RPBE run on ZrSnSi2O8 (space group Immm, #71) finished: orientationally averaged effective hole mass (harmonic average) = 1.744 m₀
DFT-LDA run on ordered Ga0.5Al0.5Sb0.5As0.5 (space group I2_12_12_1, #24) finished: orientationally averaged effective hole mass (harmonic average) = 0.127 m₀, isotropic shear modulus μ (Hill approximation) = 36.46 GPa, Young's modulus (Voigt–Reuss–Hill average) = 91.90 GPa, maximum zone-centre phonon frequency ω_max of the modelled cell = 358.5 cm-1, mixing enthalpy with respect to P-4m2 GaAlSb2 and P-4m2 GaAlAs2 = 14.72 meV per atom
DFT (PBE) run on ordered AlAs0.25P0.75 (space group P-43m, #215) finished: orientationally averaged effective hole mass (harmonic average) = 0.313 m₀, isotropic shear modulus μ (Hill approximation) = 45.24 GPa, Young's modulus (Voigt–Reuss–Hill average) = 113.9 GPa, maximum zone-centre phonon frequency ω_max of the modelled cell = 414.5 cm-1, mixing enthalpy with respect to F-43m AlAs and F-43m AlP = 6.193 meV per atom, Voigt-Reuss-Hill Poisson ratio ν_VRH = 0.259
DFT (PBE) run on ordered Sn0.5Si0.25Ge0.25O2 (space group Immm, #71) finished: orientationally averaged effective hole mass (harmonic average) = 1.407 m₀, isotropic shear modulus μ (Hill approximation) = 108.0 GPa, Young's modulus (Voigt–Reuss–Hill average) = 275.3 GPa, maximum zone-centre phonon frequency ω_max of the modelled cell = 773.1 cm-1, mixing enthalpy with respect to Cmmm SnSiO4 and Cmmm SnGeO4 = 3.166 meV per atom
r²SCAN+D3(BJ) run on ordered W0.5Mo0.5STe (space group Cm, #8), ultrathin sheet, 2-layer-thick film finished: orientationally averaged effective hole mass (harmonic average) = 2.740 m₀
DFT (PBE) run on ordered YInAl0.5Ga1.5O6 (space group R3, #146) finished: orientationally averaged effective hole mass (harmonic average) = 1.952 m₀
DFT (PBE) run on GdYAl2O6 (space group R32, #155) finished: orientationally averaged effective hole mass (harmonic average) = 0.953 m₀, largest on-site spin moment = 6.778 Bohr magnetons, mixing enthalpy with respect to R-3c YAlO3 and R-3c GdAlO3 = 0.889 meV per atom
DFT (PBE) run on orthorhombic GeSe, ultrathin sheet, 3-layer-thick film (remark: doubtful) finished: orientationally averaged effective hole mass (harmonic average) = 0.231 m₀
revPBE+D3(BJ) run on InGaS2 (space group R3m) finished: orientationally averaged effective hole mass (harmonic average) = 0.318 m₀
optB88-vdW run on CsSnICl2 (space group P4/mmm, #123) finished: orientationally averaged effective hole mass (harmonic average) = 0.092 m₀, isotropic shear modulus μ (Hill approximation) = 8.99 GPa, Young's modulus (Voigt–Reuss–Hill average) = 23.64 GPa, maximum zone-centre phonon frequency ω_max of the modelled cell = 72.58 cm-1, Voigt-Reuss-Hill Poisson ratio ν_VRH = 0.315, longitudinal sound velocity vl (polycrystalline) = 2.994 km/s
PBE+U run on ZrTi2GeO8 (space group Pm) (remark: doubtful) finished: orientationally averaged effective hole mass (harmonic average) = 4.359 m₀
PBE+D3(BJ) run on ordered Ge2Sn0.5Si0.5N4 (space group Pm, #6) (remark: doubtful) finished: orientationally averaged effective hole mass (harmonic average) = 4.591 m₀
GLLB-SC run on BaSbCl (space group Cc, #9) finished: orientationally averaged effective hole mass (harmonic average) = 0.832 m₀
DFT (PBEsol) run on ordered TlIn0.75Ga0.25Se2 (space group P-42m, #111) finished: orientationally averaged effective hole mass (harmonic average) = 0.422 m₀, mixing enthalpy with respect to I4/mcm TlInSe2 and I4/mcm TlGaSe2 = 3.000 meV per atom
LDA (VWN) run on CsRbSnCl6 (space group F-43m) (remark: doubtful) finished: orientationally averaged effective hole mass (harmonic average) = 1.532 m₀
PBE+D3(BJ) run on ordered BiSbSe0.5Te2.5 (space group Pm, #6), ultrathin sheet, 2-layer-thick film finished: orientationally averaged effective hole mass (harmonic average) = 0.258 m₀
GLLB-SC run on GeSn2N4 (space group Pm, #6) (remark: doubtful) finished: orientationally averaged effective hole mass (harmonic average) = 2.045 m₀
DFT (PBE) run on TiSnP2N6 (space group Imm2, #44) finished: orientationally averaged effective hole mass (harmonic average) = 0.898 m₀, isotropic shear modulus μ (Hill approximation) = 56.43 GPa, Young's modulus (Voigt–Reuss–Hill average) = 151.6 GPa, maximum zone-centre phonon frequency ω_max of the modelled cell = 1047 cm-1, mixing enthalpy with respect to Amm2 TiPN3 and Amm2 SnPN3 = 15.69 meV per atom, Voigt-Reuss-Hill Poisson ratio ν_VRH = 0.343
vdW-DF run on ordered Ba3Si0.5Ge0.5O5 (space group I-42m, #121) (remark: doubtful) finished: orientationally averaged effective hole mass (harmonic average) = 1.171 m₀
r²SCAN+rVV10 run on In5GaTe2Se4 (space group Cm, #8), ultrathin sheet, 1-layer finished: orientationally averaged effective hole mass (harmonic average) = 0.257 m₀
DFT (PBE) run on Ba2WTeO8 (space group I-4) (remark: doubtful) finished: orientationally averaged effective hole mass (harmonic average) = 3.212 m₀
DFT (PBEsol) run on InAl4GaN6 (space group Cm, #8) (remark: doubtful) finished: orientationally averaged effective hole mass (harmonic average) = 0.859 m₀
revPBE run on ordered Hg0.25Zn0.75Te0.75Se0.25 (space group Cm, #8) finished: orientationally averaged effective hole mass (harmonic average) = 0.158 m₀
DFT (PBE) run on CdZnNb2O7 (space group C2, #5) (remark: doubtful) finished: orientationally averaged effective hole mass (harmonic average) = 2.677 m₀